Task: estimate the ωB97M-V//ωB97X-D3(BJ) result for gaseous OF (name: oxygen monofluoride).
Answer: O 2p character of the orbital vacated on vertical ionization 79 %, F 2p character of the orbital vacated on vertical ionization 21 % and root-mean-square orbital radius r_rms of the electron removed by vertical ionization 0.9 Å

Q: What does ωB97M-V//ωB97X-D3(BJ) give for gaseous WO2H2 (name: dihydridodioxotungsten)?
A: The O 2p character of the orbital vacated on vertical ionization is 98 % and the root-mean-square orbital radius r_rms of the electron removed by vertical ionization is 1.6 Å.

Q: What does ωB97M-V//ωB97X-D3(BJ) give for gaseous Bi(OH)3 (name: trihydroxobismuth)?
A: The O 2p character of the orbital vacated on vertical ionization is 74 %, the Bi 6p character of the orbital vacated on vertical ionization is 12 %, the Bi 6s character of the orbital vacated on vertical ionization is 11 % and the root-mean-square orbital radius r_rms of the electron removed by vertical ionization is 2.0 Å.

Q: What does ωB97M-V//ωB97X-D3(BJ) give for gaseous Sn(OH)(dmap) (name: (1-dimethylamino-2-propoxo)(hydroxo)tin)?
A: The O 2p character of the orbital vacated on vertical ionization is 34 %, the Sn 5s character of the orbital vacated on vertical ionization is 28 %, the Sn 5p character of the orbital vacated on vertical ionization is 25 %, the C 2p character of the orbital vacated on vertical ionization is 5 % and the root-mean-square orbital radius r_rms of the electron removed by vertical ionization is 2.0 Å.

Q: What does ωB97M-V//ωB97X-D3(BJ) give for gaseous IrO2I2 (name: diiododioxoiridium)?
A: The O 2p character of the orbital vacated on vertical ionization is 50 %, the Ir 5d character of the orbital vacated on vertical ionization is 40 %, the I 5p character of the orbital vacated on vertical ionization is 9 % and the root-mean-square orbital radius r_rms of the electron removed by vertical ionization is 1.7 Å.

Q: What does ωB97M-V//ωB97X-D3(BJ) give for gaseous HSO2 (name: hydridodioxosulfur)?
A: The O 2p character of the orbital vacated on vertical ionization is 51 %, the S 3p character of the orbital vacated on vertical ionization is 25 %, the H 1s character of the orbital vacated on vertical ionization is 10 %, the S 3s character of the orbital vacated on vertical ionization is 10 %, the ionized-orbital character not attributable to occupied free-atom shells (vertical ionization) is 5 % and the root-mean-square orbital radius r_rms of the electron removed by vertical ionization is 1.5 Å.